DFT results

According to LDA (VWN), SrCdF4 (P4/mmm) has a calculated VBM–CBM gap of 3.82 eV.

According to DFT (PBE), the (10-10) surface of CrGeTe2 (P-3m1) (14.4 Å film) has a total magnetic moment per atom of 1.00 μB/atom.

At the PBE+D3 level, the (10-10) surface of wurtzite InN (P63mc) (6.1 Å film) shows a valence band maximum below the vacuum level of 5.20 eV.

According to DFT (PBEsol), the (10-10) facet of ZnTe (P63mc) (film 5.0 angstroms in thickness) has a valence band maximum below the vacuum level of 4.24 eV. Experiment gives ZnTe (F-43m) an ionisation energy of 5.79 eV.

According to PET-OMat-S (machine-learned potential), NiAsSe (P213) has a formation enthalpy of -0.29 eV/atom.

At the SCAN level, Pb2SeS (P4/mmm) shows a V/N of 27.9 Å3/atom.

At the DFT (PBEsol) level, the (11-20) facet of Al2PAs (R3m) (film 5.9 angstroms in thickness) shows an average nearest-neighbor distance ⟨d_NN⟩ of 2.380 Å, a height difference between the highest and lowest nuclei in the film of 4.513 Å and a shortest nearest-neighbor distance of 2.322 Å.

According to DFT (PBEsol), the (111) facet of L12 MnPt3 (film 4.5 angstroms in thickness) has an average nearest-neighbor distance ⟨d_NN⟩ of 2.694 Å, a height difference between the highest and lowest nuclei in the film of 2.267 Å and a shortest nearest-neighbor distance of 2.685 Å.

At the revPBE level, Ge substituting for As (site 2 of 3) in a sheet of Si2AsP (11.1% Ge) shows an E_vac − E_F of 5.38 eV.

At the DFT-LDA level, the (0001) surface of rhombohedral Bi (R-3m) (7.7 Å film) shows an E_surf of 0.35 J m⁻². When Bi (phase not stated) is measured, the mean surface energy is 0.501 J/m² (509 to 518 K).

According to PBE+D3(BJ), a P_Se center (site 4 of 4) in WMo3S4Se4 (P3m1) (P doping level: 8.33%) (remark: doubtful) has a M_tot per cell of 0.165 Bohr magnetons and a maximum atom-resolved spin moment of 0.026 Bohr magnetons.

At the r2SCAN meta-GGA level, the (110) facet of AlAs (film 10.0 angstroms in thickness) shows an E_surf of 0.86 J m⁻².